Simulation summary

[optB88-vdW] trigonal Mg₂Al₂Se₃Te₂ [P3̄m1, No. 164], neutral Xe in an interstitial position (Xeᵢ), cell size N_atoms = 63: calculated largest energy gap near the Fermi level = 1.913 eV, calculated E_LUMO − E_HOMO = 1.913 eV
[HSE06+D3] triclinic HgPF₆Br [P1, No. 1] (remark: doubtful): orientationally averaged effective hole mass (harmonic average) = 5.367 m0
[r2SCAN+rVV10] monoclinic Cu₂CdGeS₃Se(010) surface [Cm, No. 8], 11.7 Å thick film: calculated electronic band gap = 1.1 eV
[HSE06] Ba3Ga2Al3 [P63/mmc], In substituting for Ga, 1 in 8: substitution energy = 0.1 eV
[r2SCAN+SOC] orthorhombic Y₂InN(110) surface [Cmcm, No. 63], 10.3 Å thick film (remark: doubtful: it includes the strain energy of another functional's geometry): surface energy σ = 1.3 J/m^2
[r²SCAN] monoclinic La₂Ru₂Ga₂C(010) surface [C2/m, No. 12], 10.6 Å thick film: vacuum work function = 3.5 eV
[r²SCAN] tetragonal Ba₂CuO₄ [I4/mmm, No. 139], neutral H in an interstitial position (Hᵢ), relative to the pure elements, supercell of 35 atoms: energy of formation = -1.5 eV
[r²SCAN] Mg4Au2Ag3 [P-3m1], neutral Ag vacancy (14-fold site), 36-atom cell: largest host-atom relaxation distance = 0.339 angstrom